DFT results

hydroxyl-terminated hexagonal La2O3(0001) with a surface OH density of 10.0 nm⁻², F atom (bonded to La of the surface; accepting 2 H bonds from O) of reacted ClF3 (split into ClF2 (on La) and F (on La)), adsorbate coverage of 0.83 per nm² | HSE06 ΔSCF on r2SCAN+rVV10 geometries (remark: not checked against measurements; one of several forms of this termination; the surface is metastable, as it has a lower form; other products may be lower; a little less sure, as it converged slowly) | F 1s core-electron binding-energy shift relative to molecular ClF3 in the gas phase, F bound to Cl, mean over 3 atoms: -5.97 eV
[Pd(C2H7NO)2]2+ in water, square planar, singlet, ligand bound by 2 alcohol OH and 2 amine N, protonated at coordinated alcohol O ×2; ligand, in any protonation state: ethanolamine | B3LYP-D4/C-PCM with no outer waters | Pd-N(amino) bond length: 2.026 angstrom | length of the Pd–OH bond to the ligand's alcohol group: 2.090 angstrom
the reaction CHCHCCHCHCHCCH* → CHCCHCHCHCCH* + CH* on Rh(100) | harmonic transition-state theory on r2SCAN+rVV10//rev-vdW-DF2 (remark: the same calculation in rev-vdW-DF2 missed its lab check on barriers) | log10 k_f(200 °C) in s⁻¹: 1.7 | log10 k_f(300 °C) in s⁻¹: 3.8 | log10 k_f(400 °C) in s⁻¹: 5.3 | lg(k_rev/s⁻¹) at 300 °C, site-normalised, unit coverages: -2.9
amorphous In-Ga-Zn oxide (In:Ga:Zn = 1:4:1), Ga atom (bonded to 4 O; to 5 O without the defect; 2.19 Å from the defect) at an O vacancy holding two H (charge +2; as one H on metal and a hydroxyl; the missing O was bonded to 2 Ga and 1 Zn; nearest metals Ga at 1.9 Å, Ga at 2.2 Å, Zn at 2.6 Å, Ga at 3.0 Å and Ga at 3.6 Å) | r²SCAN (remark: not checked against measurements; a learned potential made the glass; without the cell's charged background, about 0.2 eV higher per unit of positive charge; with the core hole its sign may differ) | initial-state ΔBE(Ga 1s) vs. the Ga mean in the defect-free film: 0.62 eV | initial-state gallium 1s core-electron binding energy minus that of the same atom without the defect: 0.49 eV